First-principles data

compound  space group  case  functional  remark  result
gaseous TeMeCl  -  name: chloro(methyl)tellurium  PBE0-D3(BJ)//ωB97X-D3(BJ)  not checked against measurements  first vertical ionization energy 8.30 eV; adiabatic ionization potential 8.24 eV; electron affinity (vertical) 0.44 eV; electron affinity E(optimized neutral) − E(optimized anion) 1.48 eV; VDE (anion) 2.50 eV
the gas-phase dissociative ionization e⁻ + Pt(OH)2 → Pt(OH)⁺ + OH + 2 e⁻  -  -  ωB97M-V//ωB97X-D3(BJ)  not checked against measurements; a ground state's spin is unsure  minimum energy thermochemically required for the reaction at 0 K 12.56 eV
amorphous Ga-Zn-O with Ga:Zn = 1:1  -  O atom (bonded to 2 Ga and 1 Zn; 3.28 Å from the defect) at interstitial H (charge +1; as a hydroxyl; nearest metals Ga at 2.4 Å, Ga at 2.4 Å, Ga at 2.9 Å, Ga at 3.1 Å and Ga at 3.7 Å)  LAK on r2SCAN geometries  such values missed their lab check; a learned potential made the glass  ¹⁷O quadrupole coupling C_Q (eQV_zz/h) 4.85 MHz
cyclopentadienyl (Cp) adlayer on Ir(211)  -  in-plane cell area 1.09 nm²  rev-vdW-DF2  a forced packing, past saturation  work function at a coverage of 4.6 per nm² 4.05 eV; mean Bader partial charge summed over each adsorbate, at 4.6 adsorbates per square nanometer -0.25 e; work function at a coverage of 5.5 per nm² 4.38 eV; mean Bader partial charge summed over each adsorbate, at 5.5 adsorbates per square nanometer -0.19 e
amorphous oxide with a metal composition of In:Ga:Zn = 1:1:4  -  O atom (bonded to 1 In, 1 Ga and 2 Zn; 3.97 Å from the defect) at interstitial H (charge +1; as a hydroxyl; nearest metals Ga at 2.5 Å, Zn at 2.5 Å, Zn at 2.5 Å, Zn at 2.6 Å and Zn at 2.9 Å)  r2SCAN  such values missed their lab check; a learned potential made the glass  ¹⁷O quadrupole coupling C_Q (eQV_zz/h) -2.39 MHz; quadrupole asymmetry parameter η 0.61
a Ge dangling bond (backed by three Ge) near the interface of GeO2 on Ge(001)  -  0.9 Å into the Ge from interface 1, total charge 0, reaction: Ge• + HF → Ge-F + H  r2SCAN+rVV10  one path at one site in one model; a route with other bond changes is lower; may include a change elsewhere in the stack; not checked against measurements  E$_{a}$,fwd 1.84 eV
gas-phase dissociative electron attachment e⁻ + MoCl3(OEt) → MoCl3 + OEt⁻  -  -  PBE0-D3(BJ)//ωB97X-D3(BJ)  not checked against measurements  minimum energy thermochemically required for the reaction at 0 K 1.73 eV
baddeleyite (zirconia)  -  zirconium vacancy defect (VZr), charge -1, spin 1/2, about C1 symmetry, nucleus: O with 1 O at 1.31 Å and 2 Zr at 2.20 to 2.39 Å, 1.31 Å from the atom with the most spin  r2SCAN on HSE06 geometries  the state is in doubt; in a test radical the isotropic part was over 25% off the all-electron value  ¹⁷O A$_{iso}$ -48.0 MHz; oxygen-17 anisotropic hyperfine constant b, defined by A∥ = a + 2b -57.5 MHz
amorphous Al$_{2}$O$_{3}$ (7.2 F nm⁻²)  -  reaction Al(Me2amd)3* → Al vacancy + Al(Me2amd)3(g) (Me2amd = N,N'-dimethylacetamidinate) at a top Al atom (originally bonded to 2 O and 2 F), surface area of 1.11 nm² per cell  HSE06-D3(BJ)//r2SCAN+rVV10  not checked against measurements; crowded by its periodic images; one patch of a glass that a learned potential made; the surface is metastable, as it has a lower form  energy to desorb the etch product 3.19 eV
HF on GaN(0001) with the top Ga atoms 75% NH$_{2}$- and 25% NH$_{3}$-covered  -  undissociated, 0.95 molecules/nm²  rev-vdW-DF2//r2SCAN+rVV10  not checked against measurements; the slab has an unscreened polarization field; at best metastable, as a reacted form is lower in r2SCAN+rVV10  adsorption energy E$_{ads}$ (negative = exothermic) -0.45 eV
gaseous W(vinyl)Cl5  -  name: pentachloro(vinyl)tungsten  r2SCAN-D4//ωB97X-D3(BJ)  not checked against measurements  first vertical ionization energy 9.70 eV; adiabatic ionisation energy to the rearranged cation 7.64 eV; electron affinity (vertical) 3.24 eV; electron affinity E(optimized neutral) − E(optimized anion) 3.56 eV; VDE (anion) 3.66 eV
gas-phase dissociative ionization e⁻ + AlMe(iPr) → AlMe⁺ + iPr + 2 e⁻  -  -  PBE0-D3(BJ)//ωB97X-D3(BJ)  not checked against measurements  minimum energy thermochemically required for the reaction at 0 K 9.12 eV
vacant O site near the boundary between non-crystalline SiO$_{2}$ and non-crystalline InGaZnO$_{4}$  -  distance from interface 1 into the amorphous InGaZnO$_{4}$: 0.8 Å  TASK  one site in one model; the glass itself may hold the carrier; a lower structure may be missing; the same calculation in HSE06 missed its lab check  Fermi level above the amorphous InGaZnO$_{4}$ VBM at which charge states +2 and 0 have equal formation energy 2.14 eV
gaseous Nb(NtBu)(NEt2)3⁻  -  doublet, anion of: (tert-butylimido)tris(diethylamido)niobium (TBTDEN)  ωB97X-D3(BJ)  -  net Hirshfeld charge on the Nb atom 0.70 e; Hirshfeld (stockholder) charge of the t-BuN moiety -0.54 e; least positive Hirshfeld charge on one diethylamido ligand -0.40 e; most positive Hirshfeld charge on one diethylamido ligand -0.37 e; spin population (Hirshfeld) of the niobium atom 0.78; Hirshfeld spin population (N$_{α}$ − N$_{β}$) of the tBuN moiety 0.03
bare Mo(110)  -  full inhibitor layer of aniline (bound by aniline → C6H6N* + ½ H2), 1.54 nm² cell, 2.6 molecules per nm²  r2SCAN+rVV10  this method missed its lab check on layers' densities and losses  total reaction energy of the layer divided by its number of molecules -3.01 eV; reaction energy for refilling the vacancy left by the most weakly bound molecule -2.82 eV
bulk SiGe (F-43m) in which N substitutes for 6.25% of the Si (N_N = 1.5×10²¹ cm⁻³)  -  ordered alloy, neutral dopants in a periodic supercell, undoped r2SCAN lattice parameters, without SOC  LAK on r2SCAN geometries  not checked against measurements; the conduction band edge is ill-defined  shift upon doping of the lowest component of the split minority-spin CBM -0.413 eV; spectral weight w of the lowest-lying sublevel of the minority-spin conduction-band edge 21 %; dopant-induced shift ΔE of the second-lowest sublevel of the minority-spin conduction-band edge 0.141 eV; spectral weight of the next-to-lowest minority-spin level formed by the splitting of the bottom of the conduction band 73 %
fluorinated rutile GeO2(110), with 5.6 terminal F and 5.6 bridging F per nm²  -  band of the Ge-F stretch of F bonded to Ge (6 modes per cell), in-plane cell area of 1.1 nm²  rev-vdW-DF2  -  d$_{avg}$ of the bonds involved in the stretching mode 1.737 angstrom
HfO$_{2}$(-111) (monoclinic, hydroxylated, terminal OH 2.3/nm², bridging OH 2.3/nm²)  -  gain peak (mostly the C-N stretch of NH bonded to C and Hf) in the infrared difference spectrum (after less before, reacting groups only, field normal to the surface, 20 cm-1 line width) of the step OH* + aniline → NHPh* + H2O, in-plane cell area of 1.3 nm²  r2SCAN+rVV10  such values missed their lab check in r2SCAN+rVV10; the product may have lower forms  harmonic vibrational wavenumber ν̃ 1279 cm⁻¹
amorphous Ga-Zn-O with Ga:Zn = 1:5  -  Ga atom (bonded to 4 O; to 5 O without the defect; 2.40 Å from the defect) at an O vacancy (charge +2; the missing O was bonded to 1 Ga and 3 Zn; nearest metals Zn at 2.1 Å, Zn at 2.2 Å, Zn at 2.3 Å, Ga at 2.4 Å and Zn at 3.5 Å)  r2SCAN  not checked against measurements; a learned potential made the glass; includes a lasting rearrangement of the glass; without the cell's charged background, about 0.2 eV higher per unit of positive charge; with the core hole its sign may differ  initial-state gallium 1s core-electron binding energy minus its mean value in the film without defects 0.32 eV; initial-state contribution to the Ga 1s binding energy shift, referenced to the same atom with no defect present 0.44 eV
Ir$_{80}$O$_{20}$ in amorphous form  -  melted and then quenched  LDA on PBEsol geometries  its elements have begun to separate, so it may depend on the cell's size; a learned potential made the glass  density of states at the Fermi level 0.95 states/(eV atom)
zinc-blende gallium phosphide  #216  oxygen–vacancy complex (OP–VGa), lowest-energy configuration for each charge state  HSE06  not checked against measurements  (0/−1) defect level above the top of the valence band 0.53 eV; dε(0/-1)/dP, referenced to the VBM -12 meV/GPa; pressure coefficient of the depth of the (0/-1) charge transition level below the conduction band edge -8 meV/GPa
WNi$_{4}$  #87  structure optimized with r2SCAN  PBEsol + Boltzmann transport with a constant mean free path  not checked against measurements  transverse orbital magnetoresistance Δρ/ρ at Bλ = 100 T nm (averaged over three axes) 0.96 %; transverse orbital magnetoresistance Δρ/ρ at Bλ = 1000 T nm (averaged over three axes) 27 %; relative resistivity change from orbital motion in a longitudinal magnetic field, averaged over three axes at Bℓ = 100 T nm 0.45 %; relative resistivity change from orbital motion in a longitudinal magnetic field, averaged over three axes at Bℓ = 1000 T nm 18 %
aqueous [HfF$_{5}$(OH)]²⁻ ion  -  singlet state, octahedral geometry  ωB97M-V/SMD//B3LYP-D4 with no outer waters  -  HOMO eigenvalue -10.523 eV; E(LUMO) (may correspond to a diffuse state) 0.982 eV; continuum solvation energy -835.9 kJ mol⁻¹; electric dipole moment with respect to the center of mass 2.41 D
interstitial O in a stack with an a-ZrO$_{2}$ dielectric, TiN(001) top and bottom electrodes and 5.2 extra O per nm²  -  9.1 Å from the outermost electrode plane at interface 2, in a-ZrO$_{2}$, 8.6×10¹³ cm⁻²  r2SCAN  one site in one model; the defect moves or rebonds away from this site  charge state at the electrode Fermi level -2 e; number of electrons the electrode gains from the defect, from Bader analysis -0.65; Bader charge of the O atom -1.28 e; shortest interatomic distance from the O atom to a bonded neighbor, Zr 1.97 angstrom
pristine Cu(111)  -  reaction [C6H4N3]* + Hf(NMe2)4 → NMe2* + [C6H4N3]Hf(NMe2)3* (Hf(NMe2)4 = tetrakis(dimethylamido)hafnium) at a full inhibitor layer of benzotriazole (bound by benzotriazole → C6H4N3* + ½ H2; 4.7 per nm²), less one molecule per cell,, A = 1.48 nm² per cell  r2SCAN+rVV10  an unconfirmed saddle  shorter reacting Hf-N distance at the transition state 2.46 angstrom; transition-state Hf-N distance of the reacting pairs, longer of the two 3.18 angstrom; shorter reacting N-Cu distance at the transition state 1.97 angstrom; transition-state N-Cu distance of the reacting pairs, longer of the two 2.78 angstrom
aqueous equilibrium C10H13N2O8³⁻ ⇌ C10H12N2O8⁴⁻ + H⁺  -  ligand, in any protonation state: ethylenediaminetetraacetate  ωB97M-V/SMD//B3LYP-D4 with 12 explicit outer waters  the method's mean absolute error on like measurements is 1.1 log units  pKa (25 °C) 17.3; standard Gibbs free energy of reaction at 25 °C 98.9 kJ mol⁻¹
formation of NiH(tmeda)Cl and SiH$_{3}$SiH$_{2}$Cl from Ni(tmeda)Cl$_{2}$ and Si$_{2}$H$_{6}$ by gas-phase ligand exchange  -  tmeda: tetramethylethylenediamine  PBE0-D3(BJ)//ωB97X-D3(BJ)  not checked against measurements; a ground state's spin is unsure  ΔH of reaction at 298 K 84.0 kJ mol⁻¹
gaseous HCNH⁻  -  singlet, anion of: iminomethyl radical  ωB97X-D3(BJ)  -  internuclear distance of the C–H bond 1.133 angstrom; R_C–N 1.304 angstrom; internuclear distance of the N–H bond 1.025 angstrom
O segregant at the N-terminated Ir(111)/TiN(111) coincidence interface  -  1 solute per 1.02 nm², 16:13 surface unit cell match, twist angle 13.9°, TiN strain 0.8% and 0.8%  r2SCAN  this method missed its lab check; an idealized interface, with no sites tried inside the TiN  Rice-Wang change in work of separation per solute atom, solute on the Ir fracture surface (negative if embrittling) -2.33 eV; change in work of separation per unit area (solute on the Ir fracture surface) -0.36 J/m^2
diamond cubic Si  Fd-3m  B on Si's site next to In on Si's site, in its lowest form at each charge  r2SCAN  -  relaxation volume in charge state -1 with the Fermi level at the valence band maximum -5.0 Å^3; ΔV$_{rel}$ (q = -1, E$_{F}$ = E$_{C}$) -2.2 Å^3; strain derivative of the defect formation energy, dE_f/dε, for biaxial tension in the (001) plane, q = -1, E$_{F}$ at the VBM 38 meV/%; rate of change of the formation energy with uniaxial-stress tensile strain along [110], q = -1, Fermi energy at the valence band edge, lowest value over orientations 1 meV/%; upper limit over orientations of the formation energy vs. tensile strain slope, uniaxial stress along [110], charge -1, Fermi energy at the valence band edge 34 meV/%
ZrSi (zirconium monosilicide)  #63  random distribution of zirconium vacancies, Zr-site fraction 12%, overall site fraction 6.2/100  PBEsol  -  typical nearest-neighbour Zr–Zr separation 3.35 angstrom; typical separation of Zr from its nearest Si neighbour 2.70 angstrom; typical nearest-neighbour Si–Si separation 2.42 angstrom
perovskite compound CaHfO$_{3}$  -  single-domain Pnma film, (110) epitaxy, isotropic in-plane strain +2%, pseudocubic b ≥ a, lattice vectors held fixed, 0 K  r2SCAN+rVV10 with PBEsol's Born charges and ε∞  not checked against measurements  lowest principal value of the static dielectric constant κ 23.4; second-largest principal static dielectric constant 24.1; highest principal value of the static permittivity tensor 49.1